[r2SCAN meta-GGA] A15 Nb3Pt (Pm-3n), Li_Nb center, sublattice concentration 1/24: substitution energy = 0.7 eV
[DFT (PBEsol)] In3Te4Y (R-3m): DOS within ~0.4 eV of EF = 0.353 states/eV per atom
[DFT (PBEsol)] NdO2Rb (11-20) surface (R-3m), film 3.6 angstroms in thickness (remark: doubtful: the run may have ended in a false, metastable or unconverged electronic or spin state): DOS within ~0.2 eV of EF = 1.660 states/eV per atom
[r²SCAN+SOC] Hf4AlP (I422) (remark: doubtful: it includes the strain energy of another functional's geometry): formation energy per atom = -0.8 eV per atom
[rVV10] Mo3S3Se5W (Cm), neutral Vac_Mo center (next to 4 S and 2 Se), 24 atoms per supercell: theoretical electronic gap between occupied and empty levels = 0.179 eV
[DFT (PBEsol)] bismuth niobate (P-1), Be_Bi center (6-fold site), sublattice concentration 1/4: substitution energy = -0.3 eV
[DFT (PBEsol)] C3N2Zr5 (R-3m), neutral H_i center, 40 atoms per supercell: DOS within ~0.4 eV of EF = 0.239 states/eV per atom
[DFT (PBEsol)] TiNiSb (F-43m), (110) surface, 8.3 Å film: DOS within ~0.2 eV of EF = 0.624 states/eV per atom
[rVV10] bismuth diselenide (C2/m), two-dimensional (2D) nanosheet, 3 layers thick: electron affinity (EA) = 4.3 eV
[HSE06 hybrid DFT] IrO4Sc (P21/c) (remark: doubtful: it includes the strain energy of another functional's geometry): formation energy per atom = -1.8 eV per atom
[rev-vdW-DF2] Hf4Se5Te5Zr (P3m1): DOS within ~0.4 eV of EF = 0.266 states/eV per atom
[DFT (PBEsol)] Au3Cu (Pmmm): theoretical VBM–CBM gap = 0.0 eV; vs experiment: Au3Cu (ordered L1_2, Pm-3m): band gap 0 eV (metallic, no gap)
[PET-OMat-S (machine-learned potential)] LiO6Ti3 (R3), neutral Vac_Ti center (site 1 of 3), 40-atom host supercell, chemical potentials taken from the elemental phases: defect formation enthalpy ΔHf = 3.5 eV
[EV93] In7GaSe5S3, sheet: theoretical widest band gap in the vicinity of the Fermi level = 1.938 eV, theoretical electronic gap between occupied and empty levels = 1.938 eV
[r²SCAN-L] CaMgRh2Ge2 (C2/m): DOS within ~0.4 eV of EF = 0.466 states/eV per atom
[DFT (PBEsol)] CaGaLiN2 (010) surface (P21/c), film 3.4 angstroms in thickness: surface formation energy = 1.3 J/m²
[r2SCAN meta-GGA] Pd2Sc3Zn3 (P-62m): DOS within ~0.2 eV of EF = 0.593 states/eV per atom
[r2SCAN meta-GGA] Ca4CuGa (I422), neutral O_i center, 24 atoms per supercell: DOS within ~0.4 eV of EF = 0.748 states/eV per atom
[MACE-MPA-0 (machine-learned potential)] Br6CdV2, Hf_V center in a sheet, sublattice concentration 1/10: substitution energy = -0.5 eV
[MACE-MPA-0 (machine-learned potential)] Ge4Ni3PtRu3 (P3m1), neutral Ru_Ge center (8-fold site), 33-atom host supercell, chemical potentials taken from the elemental phases: defect formation enthalpy ΔHf = 1.7 eV
[TM] Al8C3N4 (R-3m): DOS within ~0.4 eV of EF = 0.093 states/eV per atom
[TM] CoO6RhSr (P312), neutral Rh_i center, 27 atoms per supercell: total spin moment per cell = 2.979 μ_B, largest atomic spin magnetic moment = 0.492 μ_B
[r2SCAN meta-GGA] FeIn12Os3 (Amm2): mean interatomic distance between iron and its 9 nearest neighbouring atoms = 2.721 Å
[DFT-LDA] Ag2SnS2Te (Cmc21), (100) surface, 12.3 Å film: VBM depth below vacuum = 5.4 eV
[DFT (PBEsol)] BiO3Y (0001) surface (R-3), film 9.8 angstroms in thickness: surface formation energy = 0.9 J/m²
[DFT-LDA] MgRh2Zn2 (100) surface (P4/mbm), film 6.9 angstroms in thickness (remark: doubtful: it includes the strain energy of another functional's geometry): surface formation energy = 1.9 J/m²
[HSE06 hybrid DFT] ZnP2 (Pna21): CBM effective mass = 0.46 m0
[DFT (PBEsol)] Ba3O9Ta2Ti (P-3m1): volume = 13 A^3/atom
[r2SCAN meta-GGA] MgPdTi (P4/nmm): cell parameter a = 3.162 Å, c = 10.06 Å
[rVV10] 3R-gallium selenide, vanadium on the gallium site (site 2 of 2), doped with 25% vanadium (remark: doubtful: the moment doesn't fit the electron count, so bands are partly filled on this k-mesh): theoretical electronic gap between occupied and empty levels = 0.000 eV
[MACE-MPA-0+D3(BJ) (machine-learned potential)] Sc3In2AlN6 (P-3m1), P substituting for N (site 3 of 3), 1 in 18: substitution energy = 2.2 eV
[r2SCAN meta-GGA] AlRu2Si (P4/mmm), Ir_Ru center, sublattice concentration 1/16: DOS within ~0.4 eV of EF = 0.336 states/eV per atom